Calculations on 1T-titanium(IV) selenide [P-3m1] (P = 4 GPa, initial space group P-3c1) with r2SCAN+D3(BJ) yield a H − H(R-3m) of -80.20 meV atom⁻¹.